First-principles data

r²SCAN predicts that a Zn atom (bonded to 4 O; 3.77 Å from the defect) at interstitial H (charge -1; as H on metal; nearest metals Zn at 1.6 Å, In at 2.3 Å, In at 2.5 Å, Zn at 2.8 Å and In at 3.1 Å) in amorphous indium zinc oxide with an atomic In:Zn ratio of 1:2 (remark: such values missed their lab check; a learned potential made the glass; the structure isn't a minimum in HSE06; usually not the lowest form at this charge; includes a lasting rearrangement of the glass) has a ⁶⁷Zn NQCC (C_Q) of -14.0 MHz and a ηQ of 0.57.
r²SCAN molecular dynamics gives the recoil ejection of O from the surface of bare anatase TiO2(101) (PKA: O with 3 O–Ti bonds to the surface, depth from topmost atom: 0.64 Å, E_PKA = 10.32 eV, direction: outward normal, cell: 1.16 nm², temperature: 0 K, one trajectory) a max. O restoring force of 5.76 eV/Å, a vertical distance risen by O at the point of strongest force of 1.25 angstrom, an angle between the flight direction and the surface normal as the O comes clear of 2 deg, a lateral translational energy of O upon detachment from the surface of 0.00 eV, a slab KE as O clears the surface of 0.44 eV and a max atomic displacement (slab atoms, at the time of O escape) of 0.29 angstrom.
BEEF-vdW on rev-vdW-DF2 geometries gives an ordered monolayer of the carboxylic acid C13H26O2 (R-COOH → RCOO* + H*, R = dodecyl, H* on a surface anion) on clean (-111) surface of monoclinic HfO₂ (surface density 2.29 molecules per nm², 1 in each cell) (remark: this kind of calculation missed its lab check; such changes were mostly too negative) a work function change upon coating (vacuum level shift, no band bending) of -1.40 eV.
r²SCAN gives a Cr_Ga center in Ga1 In1 O4 Zn1 [P2/m] (cations ordered, energetically most favourable configuration at each charge) (remark: not checked against measurements) a trace of the relaxation volume tensor for q = +1, EF at the VBM of 1.2 Å3 and a relaxation volume in charge state +1 with the Fermi level at the conduction band minimum of 4.4 Å3.
rev-vdW-DF2 gives an ordered monolayer of the alcohol C18H38O (R-OH → RO* + H*, R = octadecyl, H* on a surface anion) on bare α-Al₂O₃(0001) slab (surface density 2.56 molecules per nm², 1 in each cell) (remark: this kind of calculation missed its lab check; such changes were mostly too negative) a work function change upon coating (vacuum level shift, no band bending) of 0.33 eV.
rev-vdW-DF2 gives CH3CO adsorbed on Ru(10-11) (remark: this method missed its lab check) a formation energy referenced to gas-phase CH₄, H₂O and H₂ of 0.89 eV.
PBEsol gives wurtzite ZnO with Li on 25% of the cation sites and B on 25% of the cation sites (stress-free, one quasi-random Zn24Li12B12O48 cell) (remark: not checked against measurements) a k_t² of 5.6 %.
HSE06 predicts that Zn-Zr co-doped wurtzite GaN with 8.33% Zn and 8.33% Zr on the cation sites (fully relaxed, single Ga₄₀Zn₄Zr₄N₄₈ SQS, single domain) (remark: not checked against measurements) has an elastic modulus C11 of 330 GPa, an elastic modulus C12 of 135 GPa, an elastic modulus C13 of 106 GPa, an elastic modulus C33 of 331 GPa and an elastic modulus C44 of 88 GPa.
PBE0-D3(BJ)/SMD//B3LYP-D4 gives the aqueous oxidation of the Si-Si bond of SiH2(OH)-Si(OH)3 (a cluster model of silicon) by H2O2 (3 further explicit waters, etchant at 1 mol/L, multistep oxidation) (remark: this method missed its lab check; the change with temperature is unreliable) a log10 of the per-bond transition state theory rate in s⁻¹ at 80 °C in 1 M etchant of 0.2.
harmonic transition-state theory on optB88-vdW//rev-vdW-DF2 predicts that the reaction TiCl4* + SiCl3* → TiCl3* + SiCl4* on Si-terminated C49-TiSi2(021) (axes a < c < b) (remark: the same calculation in rev-vdW-DF2 missed its lab check on barriers; the surface itself rearranges; the path may rise further; only an estimate, as no saddle converged; further bonds break past the saddle) has a log10 of the reverse rate constant in s⁻¹ at 300 °C, per site at unit coverages of 12.5.
ωB97X-D3(BJ) gives the gas-phase reaction SiCl3(CH2CH2CH3) + Si(OH)(OSiH3)3 → Si(OSiH3)3(OSiCl2(CH2CH2CH3)) + HCl (second reactant: a molecular model of a lone silanol; surface modeled: silica) a length of the newly formed H–Cl bond in the second product of 1.28 angstrom and a MBO(H–Cl) for the new bond in the second product of 0.99.
PW6B95-D3(BJ)//ωB97X-D3(BJ) gives the reactant complex of the gas-phase reaction Hf(N(CH3)2)3Cp + Si(NH2)4 → Hf(NHSi(NH2)3)(N(CH3)2)2Cp + HN(CH3)2 (singlet; second reactant: a molecular model of an amino group; surface modeled: silicon nitride) (remark: not checked against measurements) an enthalpy minus the summed enthalpies of the isolated reactants, all at 298 K of -56.9 kJ mol⁻¹.
PW6B95-D3(BJ)//ωB97X-D3(BJ) predicts that the gas-phase ligand-exchange reaction TiBr₄ + Zn(C₂H₅)₂ → Ti(C₂H₅)Br₃ + Zn(C₂H₅)Br (remark: not checked against measurements; part of the path wasn't followed, so the barrier may be higher) has an activation enthalpy ΔH‡ at 298 K relative to separated reactants (singlet pathway) of -13.5 kJ mol⁻¹.
HSE06+D3(BJ) predicts that a vacant O site near the amorphous HfO₂/monolayer MoS₂ interface (layer: amorphous HfO₂, distance from interface 1: 4.2 Å, bonded atoms: 3 Hf) (remark: one site in one model; one charge is only metastable; a lower structure may be missing; this method missed its lab check; includes rebonding) has a ΔQ between the relaxed geometries of charge states +2 and 0 of 14.0 amu^½ Å.
HSE06 on r²SCAN geometries predicts that an O atom (bonded to 1 Ga and 3 Zn; 3.03 Å from the defect) at an O vacancy (charge +2; the missing O was bonded to 1 Ga and 3 Zn; nearest metals Zn at 2.0 Å, Zn at 2.5 Å, Zn at 2.7 Å, Ga at 2.8 Å and Ga at 3.1 Å) in In-Ga-Zn oxide (amorphous, 1:3:6 metal atomic ratio) (remark: such values missed their lab check; a learned potential made the glass; includes a lasting rearrangement of the glass) has a ¹⁷O QCC (C_Q) of 2.75 MHz.
scalar-relativistic Hartree-Fock gives a pair of neutral Zn atoms in vacuum (lowest-energy electronic solution found, head-on encounter, energy as ECM) (remark: not checked against measurements) a classical turning point at 1000 eV of 0.554 angstrom and a classical turning point at 3000 eV of 0.3892 angstrom.
DD-r²SCAN gives Ni on Ga's site in wurtzite GaN [P63mc] (in its lowest form at each charge) (remark: not checked against measurements) a V_rel (q = 0) of -0.6 Å3, a strain derivative of the formation energy in charge state 0 under tensile biaxial strain in the (001) plane of 13 meV/% and a strain derivative of the defect formation energy under uniaxial tension along [100], charge state 0 of 5 meV/%.
ωB97M-V//ωB97X-D3(BJ) gives gaseous HfHF2 (name: difluorohydridohafnium) (remark: not checked against measurements) a vertical IP of 8.11 eV, an AIE of 7.66 eV, an EA (vertical) of 0.84 eV, an adiabatic electron affinity (EA_a) of 0.86 eV and an E(neutral) − E(anion) at the anion's equilibrium geometry of 0.93 eV.
r²SCAN predicts that a free-standing 0.61 nm thick (110) film of NiAl [Pm-3m] (3 atomic layers, with 8.6 F atoms/nm² adsorbed in an ordered layer on the top face) (remark: not checked against measurements) has an adsorption energy per F atom relative to ½ F₂ (negative = bound, no ZPE) of -3.92 eV.
r²SCAN predicts that a Zn atom (bonded to 4 O; 3.77 Å from the defect) at interstitial H (charge +1; as a hydroxyl; nearest metals Zn at 2.2 Å, Ga at 2.5 Å, Ga at 2.8 Å, Zn at 2.8 Å and In at 3.0 Å) in In-Ga-Zn oxide (amorphous, 3:1:2 metal atomic ratio) (remark: not checked against measurements; a learned potential made the glass; without the cell's charged background, about 0.2 eV higher per unit of positive charge; with the core hole its sign may differ) has a Zn 1s binding energy shift in the initial-state approximation, relative to the Zn mean in the pristine film of -0.24 eV and a defect-induced initial-state shift in the Zn 1s binding energy of the same atom of -0.04 eV.
rev-vdW-DF2 predicts that the reaction Mo((CH3)3CN)* → Mo(CH3C(CH2)(CH3)N)* + H* on Mo/Si-terminated tetragonal MoSi2(110) (remark: this method puts whole depositions too far uphill) has an energy of reaction with all species adsorbed separately of 0.18 eV.
r²SCAN+rVV10 gives a lateral Se divacancy within one Se sublayer of suspended monolayer InSe (remark: such values missed their lab check) a (+2/+1) charge transition level above the VBM of -0.18 eV, a (+2/+1) charge transition level below the CBM of 2.25 eV, an ε(+2/+1) vs. vacuum of -6.45 eV, a (+1/0) charge transition level above the VBM of 0.30 eV, a donor ionization energy (+1/0) of 1.77 eV and an ε(+1/0) vs. vacuum of -5.97 eV.
ωB97M-V//ωB97X-D3(BJ) predicts that the gas-phase protolysis Ir(acac)(CO)2 + H2O2 → Ir(OOH)(CO)2 + Hacac (Hacac: acetylacetone (enol), acac: acetylacetonate) (remark: this method missed its lab check on transition metals' reaction enthalpies) has a ΔH_rxn at 298 K of 103.3 kJ mol⁻¹, a ΔG of reaction at 100 °C and 1 bar of 92.0 kJ mol⁻¹, a ΔG of reaction at 200 °C and 1 bar of 88.4 kJ mol⁻¹, a ΔG of reaction at 300 °C and 1 bar of 84.8 kJ mol⁻¹ and a ΔG of reaction at 400 °C and 1 bar of 81.1 kJ mol⁻¹.
optB88-vdW//rev-vdW-DF2 predicts that IrF* dissociation to Ir* and F* on Ir(211) at a preadsorbed H coverage of 5.5 nm⁻² (periodic surface cell of 1.09 square nanometres) (remark: this method puts whole depositions too far uphill) has an energy of reaction with all species adsorbed separately of 0.92 eV.
HSE06 predicts that interstitial hydrogen in amorphous indium gallium zinc oxide (In:Ga:Zn = 1:1:2) (independent structural model 3 with 162 atoms) (remark: a learned potential made the glass; not checked against measurements; the RPA puts such levels lower in energy) has an energy below the CB edge at which the formation energies of the most stable +1 site and the most stable -1 site cross (hydride only for charge -1) of -0.95 eV and a thermodynamic (+1/-1) level measured downwards from the conduction band minimum, with the site optimized separately for each charge state of -0.74 eV.
optB88-vdW//rev-vdW-DF2 gives the elementary step Si₂Cl₆* → 2SiCl₃* on silicon-terminated IrSi(011) (indexed with b < a < c) (remark: the same calculation in rev-vdW-DF2 missed its lab check; only an estimate, as no saddle converged) an activation energy (Ea) relative to the adsorbed reactant state of 0.82 eV and an ETS relative to the gas-phase reactant of 0.10 eV.
HSE06 gives interstitial As in C [Fd-3m] (charge +1, 2 unpaired electrons) (remark: from a small supercell, whose images affect the defect strongly) an interatomic distance r(As–C) to the 5th closest C atom of 1.98 angstrom and an As–C stretching force constant for the 5th nearest C atom of 7.1 eV/Å².
transition-state theory on optB88-vdW//r²SCAN+rVV10 gives the reaction Ru(tmm)(CO)3 → Ru(tmm)(CO)2* + CO (Ru(tmm)(CO)3 = tricarbonyl(trimethylenemethane)ruthenium) at a full inhibitor layer of trimethoxy(propyl)silane (bound by Si(nPr)(OMe)3 + H* → SiC5H13O2* + CH4O; 1.8 per nm²) on TiN(111) surface with a full O monolayer at bulk-continuation N sites, one in three O present as O-H (1.62 nm² periodic slab, gas held at 10 Pa) (remark: not checked against measurements; from a constrained structure, not a true saddle; the separated products may be too high; with estimated vibrations) a log10 of the net rate per site in s⁻¹ at 150 °C, for this reaction in the absence of competing ones of -17.4, a log10 of the net rate per site in s⁻¹ at 250 °C, for this reaction in the absence of competing ones of -14.1 and a log10 of the net rate per site in s⁻¹ at 350 °C, for this reaction in the absence of competing ones of -11.8.
CCSD(T)//ωB97X-D3(BJ) predicts that the gas-phase dissociative ionization e⁻ + ZrEtCl2 → ZrCl2⁺ + C2H5 + 2 e⁻ (remark: not checked against measurements) has a thermochemical threshold at 0 K of 10.29 eV.
ωB97M-V//ωB97X-D3(BJ) gives gaseous ZnCl2 (name: zinc dichloride) a Cl 3p character of the vertically ionized orbital of 97 % and a hole-orbital RMS radius (vertical ionisation) of 2.3 angstrom.
r²SCAN+rVV10 gives the band of the C-H stretch of CH bonded to two C (5 modes per cell) at the reacting site after the step O-H* + SiPh(OMe)3 → O-SiPh(OMe)2* + MeOH on amorphous SiO₂ with 4.1 OH/nm² (slab model with a cell area of 1.5 nm²) (remark: such values missed their lab check in r2SCAN+rVV10; one small patch, and a learned potential made the glass; the product may have lower forms) a ν̃_harm of the band's lowest-wavenumber component of 3125 cm^-1 and a ν̃_harm of the band's highest-wavenumber component of 3175 cm^-1.
ωB97M-V/SMD//B3LYP-D4 predicts that the intermediate in the aqueous cleavage of the Si-O bond of Si(OSiH3)2(SiH3)-OSiH3 (a cluster model of silicon's native oxide) by F⁻ (3 further explicit waters, etchant at 1 mol/L, associative path; at this point: adduct) has a Wiberg bond index (WBI) for the Si-O bond to the departing group of 0.68, an IAO net charge q(Si) of the central atom of 1.53 e, an IAO charge on the leaving O of -1.00 e and a new-bond Si–F Wiberg index of 0.41.